Computed values

crystal	space group	theory	result
La2RhIn	Pnma	r2SCAN	interband contribution to ε2 at 0.5 eV 69; interband contribution to ε2 at 0.75 eV 46; interband contribution to ε2 at 1 eV 31; interband contribution to ε2 at 1.25 eV 21; interband contribution to ε2 at 1.5 eV 18; interband contribution to ε2 at 2 eV 16
Rh₂TaIn	No. 139	r2SCAN	interband contribution to ε2 at 3 eV 19; interband contribution to ε2 at 5 eV 11